Calculated properties

La-Y-Ru compound LaYRu$_4$ (No. 216), point defect Pt$_{Ru}$, on 1 of 16 sublattice sites / r²SCAN / average DOS within approximately ±0.4 eV of the Fermi level 1.146 states/eV per atom
InSiTe3 (P-31m) / HSE06+D3(BJ) / calculated largest energy gap near the Fermi level 0.974 eV / calculated energy of the lowest unoccupied state relative to the highest occupied state 0.974 eV
Li-Mn-Rh compound LiMn$_2$Rh$_3$ (No. 123) / r²SCAN / average DOS within approximately ±0.4 eV of the Fermi level 0.850 states/eV per atom / DOS spin polarization near E$_F$ 52.93 % / max. atomic spin moment m$_s$ 3.684 μB
Ca$_6$NiSb$_2$ (calcium nickel antimonide) (No. 189), point defect Pb$_{Sb}$, on 1 of 12 sublattice sites / r2SCAN+SOC / average DOS within approximately ±0.4 eV of the Fermi level 0.571 states/eV per atom
AlInN$_4$ScY (No. 10) / WC / direction-averaged hole mass m$_h$ (harmonic mean) 0.866 m_e / energy of mixing ΔE$_{mix}$ (reference states: YSc$_2$InN$_4$ and YAl$_2$InN$_4$, both in space group P2/m) 8.457 meV/atom
AgLaS$_2$SrTe (No. 63), point defect V$_{Te}^{0}$, calculated in a cell of 36 atoms / r²SCAN / largest displacement of a host atom 0.839 angstrom
Ta-W-Mo compound TaW$_4$Mo (No. 164), point defect V$_{W}^{0}$ (next to 3 Ta and 5 W), 36-atom supercell, referenced to the pure elements / GGA-PBEsol (remark: doubtful) / formation energy E$_f$ 3.58 eV
Ba-Pd-Au compound Ba$_4$PdAu (No. 15), (001) facet, 6.4 Å thick / optB88-vdW (remark: doubtful: it includes the strain energy of another functional's geometry) / γ$_{surf}$ 0.53 J m⁻²
ordered Ta$_{0.5}$Nb$_{0.5}$NiAl$_2$ (No. 8), (010) facet, 7.5 Å thick / HSE (remark: doubtful: it includes the strain energy of another functional's geometry) / γ$_{surf}$ 1.90 J m⁻²
Y-Rh-Zn compound YRhZn (No. 157), point defect Zn$_{Y}^{0}$, calculated in a cell of 27 atoms / HISS / average DOS within approximately ±0.4 eV of the Fermi level 0.377 states/eV per atom
CaZnGe (calcium zinc germanide) (No. 157), point defect V$_{Zn}^{0}$, calculated in a cell of 27 atoms / GGA-PBEsol / average DOS within approximately ±0.4 eV of the Fermi level 0.290 states/eV per atom
NaAgF6 (R-3), K substituting for Na, 1 in 4 / r²SCAN / lattice parameter a 5.172 angstrom / length of lattice vector c 14.70 angstrom / average distance from the dopant site to its 6 nearest neighbors 2.615 angstrom / ΔV$_{atom}$/V$_{atom}$ 4.656 %
Sc-Pd compound ScPd (No. 63), (110) facet, 9.4 Å thick / GGA-PBEsol / average DOS within approximately ±0.2 eV of the Fermi level 0.821 states/eV per atom
Rh-Ag-Zn compound RhAg$_3$Zn$_4$ (No. 123), (110) facet, 10.8 Å thick / r²SCAN (remark: doubtful) / average DOS within approximately ±0.2 eV of the Fermi level 0.319 states/eV per atom
ordered K$_{0.5}$Na$_{0.5}$TlO (No. 8), (010) facet, 7.1 Å thick / r²SCAN / calculated band gap 1.84 eV
GdP$_5$ (gadolinium phosphide) (No. 11), (001) facet, 10.4 Å thick / HSE (remark: doubtful: the cell's symmetry or starting geometry may have kept it from a lower structure) / electron work function 3.71 eV
Zr-Zn-In compound Zr$_3$ZnIn$_2$ (No. 123), point defect V$_{Zn}^{0}$, 24-atom supercell, referenced to the pure elements / MACE-MPA-0 (machine-learned potential) / formation energy E$_f$ 1.87 eV
ordered Ga$_{0.6}$Al$_{0.4}$P$_{0.4}$Sb$_{0.6}$ (No. 8), (010) facet, 4.1 Å thick / N12-SX / E$_{vac}$ − E$_{CBM}$ 3.26 eV
Ta-Nb-Mo compound TaNb$_2$Mo$_5$ (No. 139) / DFT-LDA (remark: doubtful: it includes the strain energy of another functional's geometry) / heat of formation -0.11 eV per atom
TaS$_2$ (tantalum sulfide), point defect As$_{S}$ in a sheet, 7.14% As doping / GGA-PBEsol (remark: doubtful: the cells may differ in a second way, such as a distortion that only some of them made, so their differences needn't come from the stated change) / average DOS within approximately ±0.4 eV of the Fermi level 0.578 states/eV per atom
Sn4Si3C (Cm) / WC / calculated band gap 0.00 eV
HfCo2P2 (P-3m1), (10-11) surface, 13.9 Å film / GGA-PBEsol / γ$_{surf}$ 1.72 J m⁻²
SeSnTe (No. 62), (010) facet, 8.0 Å thick / GGA-PBEsol / average nearest-neighbor distance 2.681 angstrom / film thickness t from the outermost nuclear positions 6.314 angstrom / min. internuclear distance 2.577 angstrom
CoNiAs (cobalt nickel arsenide) (No. 189) / r²SCAN / lattice parameter a 6.033 angstrom / length of lattice vector c 3.387 angstrom